Simulation summary

gaseous Ti(NMe2)(OH)3, name: (dimethylamido)trihydroxotitanium
functional: ωB97M-V//ωB97X-D3(BJ)
energy of the relaxed cation relative to the cation at the neutral geometry: -0.86 eV

elementary step CF3C(O)2CC(CF3)O* + * → CC(CF3)O* + CF3C(O)O* on Rh(211)
functional: RPBE//rev-vdW-DF2
barrier height from the adsorbed reactant to the transition state: 0.24 eV

Ir(111)-(2×2)-O (θ = 1/4, fcc sites), Si atom (bonded to H and 3 Cl, and to O and Ir of the surface) of intact adsorbed SiHCl3, 0.98 nm⁻² coverage
functional: PBEsol ΔSCF on r²SCAN+rVV10 geometries
remark: not checked against measurements; partly dissociated, with a bond stretched by over 18%; at best metastable, as a reacted form is lower
work-function-corrected Si 2p3/2 binding-energy shift (φ of the adsorbate-free surface added) relative to Si coordinated by H and 3 Cl in the free SiHCl3 molecule: -2.63 eV

aluminum [Fm-3m], cleavage fracture on a (111) plane decorated with Cu_Al substitutional defects, Γ_Cu = 3.63 nm⁻² (1 per 4 primitive 2D cells), cell charge q = 0, cleaved between atomic planes spaced by 2.30 Å
functional: DFT-r2SCAN
remark: this method missed its lab check
change in relaxed ideal work of fracture per Cu atom (energy at the new surface minus that in the bulk, negative if embrittling): 0.06 eV
relative change in relaxed work of separation with respect to the pure crystal: 1.9 %

reaction HI* → H* + I* on Si-terminated HfSi(210) (axes b < c < a)
functional: harmonic transition-state theory on optB88-vdW//rev-vdW-DF2
remark: the same calculation in rev-vdW-DF2 missed its lab check on barriers; the saddle is mainly another motion than the bond's breaking
200 °C forward rate constant, log10(k/s⁻¹): 12.1
300 °C forward rate constant, log10(k/s⁻¹): 12.3
400 °C forward rate constant, log10(k/s⁻¹): 12.4
log10 of the reverse rate coefficient in s⁻¹ per surface site at 300 °C, for unit coverages of the reacting species: 0.9
log10 of the probability of reaction per surface impingement from the gas at 300 °C: 0.0

clean C54-TiSi2(001) surface, HfCl4 adsorbed on a full inhibitor layer of butylphosphonic acid (bound by BuPO3H2 → PC4H10O3* + H*; 3.8 per nm²), in-plane cell area 1.57 nm²
functional: optB88-vdW//r²SCAN+rVV10
remark: not checked against measurements; the slab has a lower form
molecular adsorption energy (negative if bound): -1.41 eV

zirconium trialuminide [I4/mmm], W_Al defect, D0_23-ordered, aluminum site at Wyckoff 4e
functional: RPBE
remark: not checked against measurements
formation energy relative to the most stable W site in the extreme Al-rich limit, where a native defect has zero formation energy: 2.16 eV
formation energy relative to the most stable W site in the extreme Zr-rich limit, where a native defect has zero formation energy: 0.00 eV
formation energy relative to the most stable W site, at the midpoint of the chemical potential range: 0.53 eV

α-molybdenum disilicide, vanadium-for-molybdenum substitution
functional: DFT-PBEsol
remark: not checked against measurements
lowest principal elastic dipole moment (positive sign: defect expands the lattice): -4.3 eV
intermediate eigenvalue of the elastic dipole tensor (positive for lattice expansion): -4.3 eV
largest principal value of the elastic dipole tensor (positive for lattice expansion): -1.0 eV

gaseous Mo(acac), name: (acetylacetonato)molybdenum
functional: ωB97M-V without VV10//ωB97X-D3(BJ)
remark: a ground state's spin is unsure
permanent dipole moment: 3.16 D

Mo(110), with half a layer of O in threefold hollows (2×1), C atom (in CH3AlCl; bonded to 3 H and Al) of reacted AlMe2Cl (split into CH3AlCl (on Mo and O) and CH3 (on Mo)), coverage 0.89 per nm²
functional: PBEsol ΔSCF on r²SCAN+rVV10 geometries
remark: its lab check passed, but had no case like this; other products may be lower; the hole is probably overscreened in this small cell
C 1s binding energy (referenced to the Fermi level, calibrated to one measured line): 284.11 eV

(010) YF3 surface, ligand transfer F* + Al(CH3)3 → CH3* + AlF(CH3)2, which hands CH3 to a top Y atom (originally bonded to 8 F), 1.66 nm² slab cell
functional: HSE06-D3(BJ)//r²SCAN+rVV10
remark: not checked against measurements
adsorption energy E_ads prior to reaction, with negative values for exothermic adsorption: -1.23 eV
energy of the separated products relative to the separated reactants: 0.77 eV
energy of the adsorbed products relative to the separated reactants, before desorption: -1.08 eV
energy change on desorption of the gaseous product: 1.85 eV

solid LiF [Fm-3m], etch reaction LiF(s) + C2H6(g) → Li(C2H5)(g) + HF(g)
functional: rev-vdW-DF2//r²SCAN+rVV10
remark: only r2SCAN+rVV10 has a lab check's verdict
ΔE_rxn per atom removed (overall reaction): 5.53 eV

Si–C bond cleavage in the SiC or SiCO cluster model Si(OH)3-CH2SiH3 by OH⁻ in aqueous solution, 1 M etchant, 4 more waters treated explicitly, associative channel
functional: ωB97M-V/C-PCM//B3LYP-D4
remark: this method missed its lab check
ΔG(separated reactants → reactant complex) at 25 °C: -15.0 kJ mol⁻¹
Gibbs free energy of the first transition state (Si-O bond formation and H transfer) relative to the separated reactants at 25 °C: 47.0 kJ mol⁻¹
ΔG(INT) vs. separated reactants (adduct, 25 °C): 27.5 kJ mol⁻¹
ΔG_TS2 relative to the free reactants (Si-C breaking with H transfer, T = 25 °C): 85.8 kJ mol⁻¹
relative free energy of the product complex (PC) at 25 °C, with the sum of the isolated reactants set to zero: -85.3 kJ mol⁻¹

hydroxylated m-ZrO2(-111) with 4.5 × 10¹⁴ bridging OH/cm², reaction C6H6N* + H* → aniline at a full inhibitor layer of aniline (bound by aniline + OH* → C6H6N* + H2O; 2.3 per nm²), in-plane cell area 1.33 nm²
functional: transition-state theory on rev-vdW-DF2//r²SCAN+rVV10
remark: r2SCAN+rVV10 missed its lab check on layers' densities and losses
log₁₀ of the net reaction rate per surface site (s⁻¹) at 150 °C, side reactions ignored: 1.2
log₁₀ of the net reaction rate per surface site (s⁻¹) at 250 °C, side reactions ignored: 4.4
log₁₀ of the net reaction rate per surface site (s⁻¹) at 350 °C, side reactions ignored: 6.6
log₁₀ of the net reaction rate per surface site (s⁻¹) at 450 °C, side reactions ignored: 8.1

diamond cubic Si [Fd-3m], Ga on Si's site next to interstitial Cu, charge 0, atom: Si with 3 Si at 2.35 to 2.37 Å, 1 Ga at 2.44 Å and 1 Cu at 2.69 Å, 2.4 Å from the defect
functional: HSE06 ΔSCF on r²SCAN geometries
remark: such values missed their lab check; one k-point can split like atoms by about 0.3 eV; the frozen core may make Si's shifts 10 to 20% too large
Si 2p binding energy shift with respect to the pristine bulk: -0.24 eV

amorphous HfO2 film surface carrying 6.7 fluorine atoms per nm², ligand transfer F* + AlCl(CH3)2 → CH3* + AlFCl(CH3), which hands CH3 to a top Hf atom (originally bonded to 5 F and 1 O), 1.19 nm² slab cell
functional: transition-state theory on rev-vdW-DF2//r²SCAN+rVV10
remark: r2SCAN+rVV10 missed its lab check on barriers; one patch of a glass that a learned potential made; the barrier may be largely the molecule's release from another site; the products lie above the transition state; the surface is metastable, as it has a lower form
log10 of the rate of passing over the activation barrier in s⁻¹ per available site, gas reactant at 1 Torr, 350 °C: 3.2
lg(k/s⁻¹) at 150 °C, reactant already adsorbed: 0.9
lg(k/s⁻¹) at 250 °C, reactant already adsorbed: 3.1
lg(k/s⁻¹) at 350 °C, reactant already adsorbed: 4.5